Simulation summary

rutile-type ruthenia (001), t_film = 7.7 Å by MACE-MPA-0 (machine-learned potential) -> surface energy 1.7 J/m2
Ta₂WMoS₈ (Cm) by LDA -> computed band gap 0.0 eV